4H-SiC (P63mc), interstitial C next to interstitial H, in its lowest form at each charge; DD-r2SCAN (remark: not checked against measurements); transition level above valence band (+1/0) 1.36 eV; pressure coefficient of the transition level's height above the valence band (+1/0) 7 meV/GPa; pressure coefficient of the transition level's depth below the conduction band (+1/0) -4 meV/GPa
triclinic ordered Hf0.5Zr0.5O2 (P-1), C_Zr defect, an ordered alloy; DD-RSH-CAM (remark: the carriers may be the host's own; a charge may not be stable); transition level above valence band (+4/+3) 0.95 eV; transition level below conduction band (+4/+3) 5.57 eV
monoclinic hafnium oxide, Fe_i defect; r2SCAN with HSE06 band edges (remark: a lower state may be missing; less sure for a partly filled d or f shell; an unsure finite-size correction; the carriers may be the host's own; a charge may not be stable; the host's gap may be too narrow); transition level above valence band (+4/+3) 0.40 eV; transition level below conduction band (+4/+3) 5.28 eV
Cu dissolved interstitially in a-SiCN:H with 39% H, mean over cells' lowest sites; PBEsol on r2SCAN geometries (remark: not checked against measurements; the glass is a bond-switching model); transition level above valence band (+1/-1) 1.77 eV